Relaxed structures from a DFT study of an adlayer of Cp on Al-terminated NiAl(100)

They can include metastable forms and reference structures, such as a clean host or a free molecule. Learned potentials proposed many of the starting structures, and made any amorphous part.

A slab (Al48C25H25Ni36), relaxed in rev-vdW-DF2 with the first 48 atoms held:
134
Lattice="10.3862 0 0 -3.9947 9.5872 0 0 0 27.5" pbc="T T F"
Al 1.997 0.4 6
Al 5.992 1.198 6
Al -0.399 1.997 6
Al 3.595 2.796 6
Al 7.59 3.595 6
Al 1.198 4.394 6
Al 5.193 5.193 6
Al -1.198 5.992 6
Al 2.796 6.791 6
Al 6.791 7.59 6
Al 0.399 8.389 6
Al 4.394 9.188 6
Ni 0 0 7.44
Ni 3.995 0.799 7.44
Ni 7.989 1.598 7.44
Ni 1.598 2.397 7.44
Ni 5.593 3.196 7.44
Ni -0.799 3.995 7.44
Ni 3.196 4.794 7.44
Ni 7.19 5.593 7.44
Ni 0.799 6.392 7.44
Ni 4.794 7.19 7.44
Ni -1.598 7.989 7.44
Ni 2.397 8.788 7.44
Al 1.997 0.4 8.881
Al 5.992 1.198 8.881
Al -0.399 1.997 8.881
Al 3.595 2.796 8.881
Al 7.59 3.595 8.881
Al 1.198 4.394 8.881
Al 5.193 5.193 8.881
Al -1.198 5.992 8.881
Al 2.796 6.791 8.881
Al 6.791 7.59 8.881
Al 0.399 8.389 8.881
Al 4.394 9.188 8.881
Ni 0 0 10.321
Ni 3.995 0.799 10.321
Ni 7.989 1.598 10.321
Ni 1.598 2.397 10.321
Ni 5.593 3.196 10.321
Ni -0.799 3.995 10.321
Ni 3.196 4.794 10.321
Ni 7.19 5.593 10.321
Ni 0.799 6.392 10.321
Ni 4.794 7.19 10.321
Ni -1.598 7.989 10.321
Ni 2.397 8.788 10.321
Al 1.994 0.399 11.723
Al 6.027 1.2 11.747
Al 3.578 2.772 11.72
Al 1.174 4.422 11.74
Al 5.231 5.183 11.719
Al 2.777 6.795 11.738
Al 4.395 9.187 11.736
Al -0.43 2.005 11.765
Al 7.598 3.586 11.751
Al -1.204 5.987 11.774
Al 6.812 7.595 11.753
Al 0.391 8.391 11.75
Ni 3.224 4.77 13.06
Ni 4.81 7.175 13.119
Ni 10.356 0.006 13.206
Ni 4.081 0.801 13.184
Ni 1.516 2.456 13.162
Ni 5.535 3.171 13.196
Ni 2.39 8.791 13.219
Ni 8.035 1.502 13.315
Ni -0.79 4.015 13.283
Ni 7.251 5.61 13.294
Ni 0.751 6.431 13.251
Ni -1.608 7.976 13.277
Al 2.026 0.465 14.405
Al 3.534 2.777 14.54
Al 7.554 3.543 14.455
Al 5.18 5.2 14.495
Al 2.806 6.761 14.546
Al 5.994 1.201 14.644
Al 1.25 4.443 14.578
Al 6.773 7.601 14.631
Al 0.381 8.448 14.621
Al 4.39 9.046 14.61
Al -0.369 1.976 14.738
Al -1.206 6.053 14.781
C 2.137 4.581 16.411
H -0.767 4.678 16.402
C 2.971 5.913 16.392
H -3.137 9.113 16.379
C 3.186 3.463 16.51
C 4.413 5.457 16.53
H 8.958 0.347 16.625
C 6.479 8.37 16.64
C 5.052 8.827 16.642
H 6.927 0.288 16.71
H 0.09 3.247 16.665
C 4.447 4.081 16.74
H 1.357 7.834 16.671
C 0.92 8.843 16.66
C 5.848 0.393 16.817
C -0.307 2.227 16.829
H 6.984 4.716 16.776
C -1.298 5.559 16.825
H 5.209 6.098 16.905
H 5.354 3.526 16.976
H 2.961 2.556 17.07
H 7.876 2.674 17.193
H 2.711 6.575 17.238
H 1.467 4.545 17.285
C 7.814 5.069 17.385
C -0.174 9.121 17.546
H 1.66 1.354 17.565
C 8.801 2.257 17.578
H -1.039 8.475 17.672
C 5.316 1.221 17.828
C 0.614 1.556 17.771
C 6.692 7.695 17.868
C 4.506 8.3 17.86
C -0.532 5.948 18.028
H 0.49 6.319 18.024
C 4.066 0.721 18.236
H -2.724 7.387 18.239
H 3.487 8.463 18.211
H 5.819 2.086 18.257
C 5.488 7.62 18.581
C 8.969 1.682 18.805
C 7.85 5.118 18.752
C -0.045 1.251 18.927
H 3.411 1.178 18.977
C -1.271 5.676 19.152
H 7.045 4.825 19.427
H 5.346 7.132 19.545
H 8.196 1.544 19.562
H 0.379 0.744 19.795
H -0.952 5.842 20.18

A slab (Al48C25H25Ni36), relaxed in rev-vdW-DF2 with the first 48 atoms held:
134
Lattice="10.3862 0 0 -3.9947 9.5872 0 0 0 27.5" pbc="T T F"
Al 1.997 0.4 6
Al 5.992 1.198 6
Al -0.399 1.997 6
Al 3.595 2.796 6
Al 7.59 3.595 6
Al 1.198 4.394 6
Al 5.193 5.193 6
Al -1.198 5.992 6
Al 2.796 6.791 6
Al 6.791 7.59 6
Al 0.399 8.389 6
Al 4.394 9.188 6
Ni 0 0 7.44
Ni 3.995 0.799 7.44
Ni 7.989 1.598 7.44
Ni 1.598 2.397 7.44
Ni 5.593 3.196 7.44
Ni -0.799 3.995 7.44
Ni 3.196 4.794 7.44
Ni 7.19 5.593 7.44
Ni 0.799 6.392 7.44
Ni 4.794 7.19 7.44
Ni -1.598 7.989 7.44
Ni 2.397 8.788 7.44
Al 1.997 0.4 8.881
Al 5.992 1.198 8.881
Al -0.399 1.997 8.881
Al 3.595 2.796 8.881
Al 7.59 3.595 8.881
Al 1.198 4.394 8.881
Al 5.193 5.193 8.881
Al -1.198 5.992 8.881
Al 2.796 6.791 8.881
Al 6.791 7.59 8.881
Al 0.399 8.389 8.881
Al 4.394 9.188 8.881
Ni 0 0 10.321
Ni 3.995 0.799 10.321
Ni 7.989 1.598 10.321
Ni 1.598 2.397 10.321
Ni 5.593 3.196 10.321
Ni -0.799 3.995 10.321
Ni 3.196 4.794 10.321
Ni 7.19 5.593 10.321
Ni 0.799 6.392 10.321
Ni 4.794 7.19 10.321
Ni -1.598 7.989 10.321
Ni 2.397 8.788 10.321
Al 5.969 1.205 11.709
Al -0.384 1.953 11.73
Al 3.586 2.797 11.745
Al 7.575 3.605 11.724
Al 1.229 4.393 11.707
Al 5.2 5.202 11.744
Al -1.214 6.022 11.742
Al 2.837 6.791 11.747
Al 0.364 8.407 11.738
Al 1.973 0.386 11.777
Al 6.791 7.6 11.777
Al 4.434 9.163 11.762
Ni -0.769 3.976 13.016
Ni 7.976 1.578 13.129
Ni 0.831 6.426 13.093
Ni 2.395 8.802 13.065
Ni 3.924 0.803 13.231
Ni 1.608 2.383 13.222
Ni 5.554 3.21 13.185
Ni 3.251 4.795 13.211
Ni 7.171 5.622 13.2
Ni 4.854 7.16 13.303
Ni -1.683 8.042 13.336
Ni -3.94 9.5 13.385
Al 5.99 1.185 14.467
Al -0.421 2.007 14.502
Al 7.662 3.608 14.5
Al 1.163 4.444 14.457
Al -1.157 5.995 14.523
Al 0.402 8.368 14.534
Al 3.559 2.77 14.635
Al 2.776 6.83 14.626
Al 4.364 9.184 14.595
Al 5.223 5.15 14.661
Al 2.001 0.472 14.833
Al 6.811 7.503 14.89
H 5.885 3.435 16.097
H 3.017 4.352 16.072
C 8.525 3.862 16.338
C -0.93 5.12 16.325
C 2.521 7.809 16.434
C 1.116 8.491 16.435
C -0.908 2.707 16.504
C 0.49 4.582 16.465
C 3.545 8.997 16.476
C 5.379 0.346 16.646
C 3.71 3.642 16.581
C 5.148 4.095 16.595
H 7.037 5.848 16.569
C 6.726 0.618 16.694
C 0.395 3.185 16.708
H -1.66 8.803 16.736
H 4.613 1.103 16.811
H 6.13 9.415 16.766
H 9.17 1.757 16.93
H 1.236 2.538 16.949
C 1.95 0.222 16.981
H 7.126 1.6 16.957
H 1.241 5.177 16.996
C 6.827 6.859 16.962
H 4.571 6.653 17.101
H 7.82 3.891 17.181
H -1.159 5.777 17.165
H 0.405 8.075 17.167
H 4.34 8.87 17.222
H 2.632 7.169 17.328
C 0.536 0.226 17.381
C 5.497 6.896 17.609
C 3.317 3.605 17.965
C 5.49 4.228 17.987
C -2.643 7.146 18.101
H -1.562 7.233 18.056
C 2.634 0.759 18.177
H 2.295 3.523 18.316
H 3.703 0.793 18.351
H 6.489 4.437 18.37
C 0.393 0.768 18.628
C 4.394 3.921 18.79
C 5.618 7.209 18.933
C 1.701 1.074 19.133
H 9.84 0.918 19.16
C 7.021 7.343 19.242
H 4.797 7.309 19.644
H 4.369 3.975 19.878
H 1.923 1.47 20.125
H -2.95 7.593 20.217

A slab (Al48C30H30Ni36), relaxed in rev-vdW-DF2 with the first 48 atoms held:
144
Lattice="10.3862 0 0 -3.9947 9.5872 0 0 0 27.5" pbc="T T F"
Al 1.997 0.4 6
Al 5.992 1.198 6
Al -0.399 1.997 6
Al 3.595 2.796 6
Al 7.59 3.595 6
Al 1.198 4.394 6
Al 5.193 5.193 6
Al -1.198 5.992 6
Al 2.796 6.791 6
Al 6.791 7.59 6
Al 0.399 8.389 6
Al 4.394 9.188 6
Ni 0 0 7.44
Ni 3.995 0.799 7.44
Ni 7.989 1.598 7.44
Ni 1.598 2.397 7.44
Ni 5.593 3.196 7.44
Ni -0.799 3.995 7.44
Ni 3.196 4.794 7.44
Ni 7.19 5.593 7.44
Ni 0.799 6.392 7.44
Ni 4.794 7.19 7.44
Ni -1.598 7.989 7.44
Ni 2.397 8.788 7.44
Al 1.997 0.4 8.881
Al 5.992 1.198 8.881
Al -0.399 1.997 8.881
Al 3.595 2.796 8.881
Al 7.59 3.595 8.881
Al 1.198 4.394 8.881
Al 5.193 5.193 8.881
Al -1.198 5.992 8.881
Al 2.796 6.791 8.881
Al 6.791 7.59 8.881
Al 0.399 8.389 8.881
Al 4.394 9.188 8.881
Ni 0 0 10.321
Ni 3.995 0.799 10.321
Ni 7.989 1.598 10.321
Ni 1.598 2.397 10.321
Ni 5.593 3.196 10.321
Ni -0.799 3.995 10.321
Ni 3.196 4.794 10.321
Ni 7.19 5.593 10.321
Ni 0.799 6.392 10.321
Ni 4.794 7.19 10.321
Ni -1.598 7.989 10.321
Ni 2.397 8.788 10.321
Al 2 0.398 11.749
Al 3.595 2.777 11.747
Al 1.176 4.371 11.717
Al 5.222 5.173 11.708
Al -1.209 5.976 11.735
Al 2.783 6.823 11.692
Al 6.802 7.604 11.742
Al 0.388 8.403 11.742
Al 4.399 9.217 11.731
Al 6.013 1.208 11.763
Al -0.415 1.983 11.779
Al 7.597 3.583 11.757
Ni 3.204 4.821 13.003
Ni 4.816 7.179 13.104
Ni 4.003 0.792 13.209
Ni 1.56 2.326 13.232
Ni 5.629 3.163 13.23
Ni -0.824 3.948 13.231
Ni 7.198 5.584 13.214
Ni 0.757 6.403 13.15
Ni -1.618 8.009 13.192
Ni 2.366 8.853 13.232
Ni 0.042 0.012 13.264
Ni 8.017 1.641 13.346
Al 1.245 4.383 14.436
Al 2.81 6.785 14.419
Al 4.393 9.143 14.445
Al 5.149 5.178 14.492
Al 3.576 2.843 14.568
Al -1.213 6.049 14.551
Al 6.715 7.552 14.625
Al 0.454 8.368 14.622
Al 2.044 0.389 14.678
Al 5.914 1.2 14.702
Al 7.591 3.615 14.681
Al -0.35 1.918 14.898
H -0.442 4.753 15.909
C 3.352 3.86 16.329
C 1.975 4.577 16.305
H 6.965 5.042 16.292
H -0.895 7.57 16.322
H -3.121 8.771 16.345
H 7.126 1.573 16.449
C 4.401 5.007 16.384
C -1.228 5.237 16.544
C 2.269 5.998 16.524
C -0.236 8.467 16.514
C 2.726 0.036 16.6
C 3.622 6.231 16.578
H 3.323 0.974 16.66
C 7.854 4.491 16.663
H 1.514 6.764 16.691
C 6.495 8.035 16.654
H 4.835 9.572 16.733
C 6.133 1.176 16.77
H -0.59 3.211 16.766
H 4.082 7.185 16.817
C -0.303 2.2 17.111
H 1.276 4.189 17.052
H 5.191 4.93 17.144
H 3.436 3.226 17.224
H 2.778 8.638 17.229
C 5.334 8.723 17.199
H 1.923 2.496 17.547
H 5.322 3.153 17.46
C 2.333 9.558 17.588
C 5.538 2.129 17.713
H -2.502 6.657 17.735
C 6.959 7.203 17.75
C 0.925 2.353 17.931
C -0.696 5.315 17.877
C 0.088 8.204 17.926
H 8.023 1.69 17.982
C -1.811 9.429 17.975
C 9.08 1.842 18.145
C 7.696 4.274 18.081
H 0.317 5.603 18.131
H 1.226 0.19 18.332
H 0.832 7.498 18.283
C 5.092 8.268 18.482
H 6.792 3.909 18.555
C -1.596 4.767 18.786
C 6.092 7.309 18.817
C -0.911 8.725 18.753
C 5.914 0.217 18.877
C 5.397 1.558 18.948
H 4.295 8.611 19.137
C 0.645 2.158 19.263
C -0.735 1.812 19.391
H 1.967 9.105 19.712
H 4.983 2.033 19.837
H 6.185 6.794 19.773
H -1.021 8.518 19.818
H -1.449 4.693 19.862
H 1.38 2.191 20.069
H 9.123 1.598 20.32

A slab (Al48C30H30Ni36), relaxed in rev-vdW-DF2 with the first 48 atoms held:
144
Lattice="10.3862 0 0 -3.9947 9.5872 0 0 0 27.5" pbc="T T F"
Al 1.997 0.4 6
Al 5.992 1.198 6
Al -0.399 1.997 6
Al 3.595 2.796 6
Al 7.59 3.595 6
Al 1.198 4.394 6
Al 5.193 5.193 6
Al -1.198 5.992 6
Al 2.796 6.791 6
Al 6.791 7.59 6
Al 0.399 8.389 6
Al 4.394 9.188 6
Ni 0 0 7.44
Ni 3.995 0.799 7.44
Ni 7.989 1.598 7.44
Ni 1.598 2.397 7.44
Ni 5.593 3.196 7.44
Ni -0.799 3.995 7.44
Ni 3.196 4.794 7.44
Ni 7.19 5.593 7.44
Ni 0.799 6.392 7.44
Ni 4.794 7.19 7.44
Ni -1.598 7.989 7.44
Ni 2.397 8.788 7.44
Al 1.997 0.4 8.881
Al 5.992 1.198 8.881
Al -0.399 1.997 8.881
Al 3.595 2.796 8.881
Al 7.59 3.595 8.881
Al 1.198 4.394 8.881
Al 5.193 5.193 8.881
Al -1.198 5.992 8.881
Al 2.796 6.791 8.881
Al 6.791 7.59 8.881
Al 0.399 8.389 8.881
Al 4.394 9.188 8.881
Ni 0 0 10.321
Ni 3.995 0.799 10.321
Ni 7.989 1.598 10.321
Ni 1.598 2.397 10.321
Ni 5.593 3.196 10.321
Ni -0.799 3.995 10.321
Ni 3.196 4.794 10.321
Ni 7.19 5.593 10.321
Ni 0.799 6.392 10.321
Ni 4.794 7.19 10.321
Ni -1.598 7.989 10.321
Ni 2.397 8.788 10.321
Al 2.003 0.424 11.743
Al 3.594 2.795 11.721
Al 7.596 3.619 11.742
Al -1.2 5.991 11.72
Al 2.802 6.815 11.742
Al 4.393 9.187 11.721
Al 5.99 1.196 11.751
Al -0.408 1.975 11.752
Al 1.196 4.392 11.751
Al 5.184 5.171 11.752
Al 6.789 7.587 11.751
Al 0.391 8.367 11.752
Ni 4.026 0.754 13.199
Ni 7.951 1.664 13.177
Ni -0.767 3.95 13.199
Ni 3.158 4.86 13.177
Ni 4.826 7.146 13.199
Ni -1.636 8.056 13.178
Ni 1.521 2.391 13.26
Ni 5.665 3.169 13.278
Ni 7.114 5.587 13.26
Ni 0.872 6.365 13.278
Ni 2.32 8.783 13.26
Ni -3.922 9.561 13.278
Al 3.597 2.818 14.376
Al -1.196 6.014 14.375
Al 4.396 9.209 14.376
Al 2.023 0.466 14.636
Al 7.615 3.662 14.634
Al 2.822 6.858 14.636
Al 5.991 1.144 14.665
Al -0.507 1.932 14.668
Al 1.197 4.34 14.664
Al 5.086 5.127 14.668
Al 6.79 7.535 14.665
Al 0.292 8.323 14.668
H 7.215 1.877 16.337
H 2.424 5.071 16.334
H -2.37 8.268 16.336
H 3.253 1.48 16.371
H -1.54 4.676 16.37
H 4.055 7.87 16.371
C 2.803 0.494 16.593
H 0.1 2.929 16.576
C 8.394 3.69 16.59
H 5.695 6.122 16.576
C 3.604 6.885 16.592
H 0.9 9.321 16.575
C 6.335 1.345 16.731
C -0.951 2.609 16.724
C 1.541 4.543 16.73
C 4.644 5.802 16.725
C 7.135 7.738 16.731
C -0.151 9 16.725
H 4.863 3.041 16.942
H 0.074 6.243 16.934
H 5.665 9.435 16.942
C 5.354 2.19 17.411
C 0.561 5.391 17.406
C 6.155 8.583 17.411
H 2.775 2.889 17.648
H -2.013 6.084 17.645
H 3.579 9.28 17.645
C 6.752 0.389 17.753
C 2.089 0.496 17.848
C 1.953 3.587 17.753
C 7.679 3.693 17.845
C 7.551 6.781 17.753
C 2.889 6.887 17.847
C 9.237 2.064 18.024
C 4.445 5.257 18.024
C -0.347 8.455 18.024
H 1.311 1.206 18.1
H 6.901 4.404 18.095
H 2.112 7.598 18.098
H 9.833 1.277 18.48
H 5.041 4.469 18.479
H 0.25 7.668 18.479
C 5.125 1.696 18.676
C 8.201 2.733 18.693
C 0.326 4.899 18.67
C 3.41 5.925 18.694
C 5.924 8.09 18.675
C -1.382 9.122 18.695
C 6.009 0.589 18.893
C 1.207 3.79 18.892
C 6.807 6.981 18.893
H 4.393 2.071 19.392
H -0.408 5.277 19.383
H 5.192 8.466 19.391
H 7.858 2.51 19.701
H 3.067 5.702 19.701
H -1.724 8.898 19.703
H 6.092 0.018 19.82
H 1.285 3.22 19.819
H 6.889 6.411 19.82

A slab (Al48C30H30Ni36), relaxed in rev-vdW-DF2 with the first 48 atoms held:
144
Lattice="10.3862 0 0 -3.9947 9.5872 0 0 0 27.5" pbc="T T F"
Al 1.997 0.4 6
Al 5.992 1.198 6
Al -0.399 1.997 6
Al 3.595 2.796 6
Al 7.59 3.595 6
Al 1.198 4.394 6
Al 5.193 5.193 6
Al -1.198 5.992 6
Al 2.796 6.791 6
Al 6.791 7.59 6
Al 0.399 8.389 6
Al 4.394 9.188 6
Ni 0 0 7.44
Ni 3.995 0.799 7.44
Ni 7.989 1.598 7.44
Ni 1.598 2.397 7.44
Ni 5.593 3.196 7.44
Ni -0.799 3.995 7.44
Ni 3.196 4.794 7.44
Ni 7.19 5.593 7.44
Ni 0.799 6.392 7.44
Ni 4.794 7.19 7.44
Ni -1.598 7.989 7.44
Ni 2.397 8.788 7.44
Al 1.997 0.4 8.881
Al 5.992 1.198 8.881
Al -0.399 1.997 8.881
Al 3.595 2.796 8.881
Al 7.59 3.595 8.881
Al 1.198 4.394 8.881
Al 5.193 5.193 8.881
Al -1.198 5.992 8.881
Al 2.796 6.791 8.881
Al 6.791 7.59 8.881
Al 0.399 8.389 8.881
Al 4.394 9.188 8.881
Ni 0 0 10.321
Ni 3.995 0.799 10.321
Ni 7.989 1.598 10.321
Ni 1.598 2.397 10.321
Ni 5.593 3.196 10.321
Ni -0.799 3.995 10.321
Ni 3.196 4.794 10.321
Ni 7.19 5.593 10.321
Ni 0.799 6.392 10.321
Ni 4.794 7.19 10.321
Ni -1.598 7.989 10.321
Ni 2.397 8.788 10.321
Al 2 0.416 11.737
Al -0.408 1.978 11.745
Al 3.597 2.8 11.721
Al 7.593 3.611 11.737
Al 5.185 5.174 11.745
Al -1.196 5.995 11.721
Al 2.799 6.807 11.737
Al 0.391 8.37 11.745
Al 4.396 9.191 11.721
Al 5.993 1.205 11.756
Al 1.2 4.401 11.756
Al 6.792 7.597 11.756
Ni 4.007 0.753 13.178
Ni 7.975 1.656 13.182
Ni 1.559 2.41 13.219
Ni -0.786 3.949 13.178
Ni 3.181 4.851 13.182
Ni 7.151 5.606 13.219
Ni 4.806 7.145 13.178
Ni -1.612 8.047 13.182
Ni 2.358 8.802 13.219
Ni 5.634 3.188 13.257
Ni 0.84 6.383 13.257
Ni -3.953 9.579 13.257
Al 3.595 2.816 14.403
Al -1.198 6.011 14.403
Al 4.394 9.207 14.403
Al 1.987 0.441 14.602
Al 7.58 3.637 14.602
Al 2.786 6.833 14.602
Al 5.96 1.153 14.685
Al -0.378 2.007 14.667
Al 1.166 4.348 14.685
Al 5.215 5.203 14.667
Al 6.758 7.544 14.685
Al 0.421 8.398 14.667
H 8.792 1.359 16.161
H 3.998 4.555 16.161
H -0.795 7.751 16.161
H 3.251 1.217 16.306
H -1.543 4.413 16.306
H 4.05 7.609 16.305
C 2.676 0.28 16.523
H 6.95 1.998 16.451
C 8.268 3.475 16.523
H 2.156 5.194 16.451
C 3.475 6.671 16.523
H -2.638 8.389 16.451
C 9.234 2.307 16.624
C 4.44 5.502 16.624
C -0.353 8.698 16.624
C 6.131 1.31 16.736
C 1.338 4.505 16.736
C 6.93 7.701 16.736
H 4.606 2.921 17.09
H -0.188 6.116 17.09
H 5.404 9.312 17.09
C 5.154 2.083 17.505
H 2.667 2.851 17.507
C 0.36 5.278 17.506
H -2.127 6.047 17.507
C 5.953 8.474 17.506
H 3.465 9.243 17.508
C 6.644 0.342 17.702
C 1.851 3.538 17.701
C 7.443 6.734 17.702
C 2.132 0.442 17.867
C 7.725 3.638 17.867
C 2.931 6.834 17.867
C 9.258 1.977 18.022
C 4.465 5.173 18.022
C -0.329 8.368 18.022
H 1.442 1.231 18.145
H 7.034 4.426 18.145
H 2.24 7.622 18.145
H 9.796 1.137 18.456
H 5.002 4.333 18.456
H 0.208 7.528 18.456
C 8.344 2.765 18.738
C 3.55 5.961 18.738
C -1.243 9.156 18.738
C 5.071 1.596 18.784
C 0.278 4.791 18.785
C 5.871 7.987 18.785
C 6.003 0.506 18.906
C 1.21 3.701 18.906
C 6.802 6.897 18.906
H 4.413 1.961 19.573
H -0.38 5.156 19.574
H 5.212 8.352 19.574
H 8.146 2.676 19.806
H 1.393 3.125 19.814
H 3.352 5.872 19.806
H 6.985 6.321 19.814
H -1.442 9.068 19.806
H 2.19 9.517 19.814

A slab (Al48C30H30Ni36), relaxed in rev-vdW-DF2 with the first 48 atoms held:
144
Lattice="10.3862 0 0 -3.9947 9.5872 0 0 0 27.5" pbc="T T F"
Al 1.997 0.4 6
Al 5.992 1.198 6
Al -0.399 1.997 6
Al 3.595 2.796 6
Al 7.59 3.595 6
Al 1.198 4.394 6
Al 5.193 5.193 6
Al -1.198 5.992 6
Al 2.796 6.791 6
Al 6.791 7.59 6
Al 0.399 8.389 6
Al 4.394 9.188 6
Ni 0 0 7.44
Ni 3.995 0.799 7.44
Ni 7.989 1.598 7.44
Ni 1.598 2.397 7.44
Ni 5.593 3.196 7.44
Ni -0.799 3.995 7.44
Ni 3.196 4.794 7.44
Ni 7.19 5.593 7.44
Ni 0.799 6.392 7.44
Ni 4.794 7.19 7.44
Ni -1.598 7.989 7.44
Ni 2.397 8.788 7.44
Al 1.997 0.4 8.881
Al 5.992 1.198 8.881
Al -0.399 1.997 8.881
Al 3.595 2.796 8.881
Al 7.59 3.595 8.881
Al 1.198 4.394 8.881
Al 5.193 5.193 8.881
Al -1.198 5.992 8.881
Al 2.796 6.791 8.881
Al 6.791 7.59 8.881
Al 0.399 8.389 8.881
Al 4.394 9.188 8.881
Ni 0 0 10.321
Ni 3.995 0.799 10.321
Ni 7.989 1.598 10.321
Ni 1.598 2.397 10.321
Ni 5.593 3.196 10.321
Ni -0.799 3.995 10.321
Ni 3.196 4.794 10.321
Ni 7.19 5.593 10.321
Ni 0.799 6.392 10.321
Ni 4.794 7.19 10.321
Ni -1.598 7.989 10.321
Ni 2.397 8.788 10.321
Al 1.975 0.414 11.745
Al -0.4 1.964 11.74
Al 3.587 2.81 11.725
Al 7.603 3.577 11.714
Al 5.17 5.193 11.739
Al -1.175 5.989 11.686
Al 2.808 6.806 11.742
Al 6.791 7.593 11.728
Al 0.406 8.382 11.738
Al 4.383 9.189 11.739
Al 5.98 1.202 11.755
Al 1.214 4.408 11.765
Ni -0.758 3.91 13.137
Ni 7.186 5.562 13.108
Ni 3.949 0.777 13.166
Ni 7.968 1.578 13.207
Ni 5.633 3.212 13.197
Ni 4.8 7.221 13.172
Ni -1.591 8.019 13.152
Ni 2.386 8.81 13.239
Ni 1.568 2.417 13.259
Ni 3.151 4.853 13.274
Ni 0.91 6.436 13.261
Ni 6.339 9.561 13.266
Al -1.144 5.965 14.316
Al 3.606 2.818 14.428
Al 7.631 3.602 14.535
Al 1.909 0.373 14.605
Al -0.366 1.987 14.648
Al 5.184 5.235 14.571
Al 6.852 7.523 14.566
Al 0.369 8.421 14.629
Al 4.367 9.209 14.624
Al 5.9 1.2 14.655
Al 1.146 4.39 14.726
Al 2.852 6.817 14.663
H 5.171 7.917 16.139
H 3.085 1.131 16.178
H 8.71 1.306 16.238
H -1.493 4.359 16.151
H -2.396 6.247 16.152
H -0.832 7.682 16.198
H 6.302 4.515 16.321
H 2.121 8.099 16.338
H 6.731 2.301 16.409
C 2.561 0.203 16.545
C 8.36 3.438 16.525
H 2.023 5.486 16.5
C 5.908 5.536 16.529
C 6.996 6.581 16.537
C 5.817 1.706 16.648
C 9.283 2.233 16.55
H 4.418 3.501 16.62
C 3.053 7.54 16.637
C 4.285 8.417 16.598
C -0.466 8.642 16.653
C 1.239 4.735 16.77
C 4.817 2.649 17.173
H -0.495 6.148 17.168
H 2.693 3.189 17.515
C 0.205 5.421 17.562
H 6.949 0.178 17.814
C 6.178 0.918 17.817
C 1.877 3.852 17.754
C 2.232 0.564 17.903
C 8.044 3.695 17.913
C 5.365 5.55 17.861
C 7.074 7.052 17.886
C 9.499 1.965 17.957
C 2.839 7.266 18.05
C 4.652 8.624 17.97
C -0.277 8.445 18.063
H 1.679 1.46 18.168
H 4.527 4.956 18.207
H -2.597 7.782 18.248
H -0.257 1.173 18.344
H 7.477 4.544 18.279
H 5.588 9.06 18.29
H 2.01 6.682 18.442
C 4.641 2.424 18.522
H 0.3 7.644 18.511
C 8.707 2.795 18.739
C 6.108 6.413 18.664
C 3.753 7.962 18.821
C -1.062 9.346 18.792
C 5.501 1.357 18.921
C 0.262 5.011 18.865
C 1.308 4.027 18.986
H 3.982 2.977 19.191
H -0.391 5.348 19.671
H 5.939 6.59 19.726
H 8.653 2.781 19.828
H 5.598 0.963 19.934
H 1.578 3.501 19.904
H 3.799 7.954 19.91
H -1.086 9.425 19.879
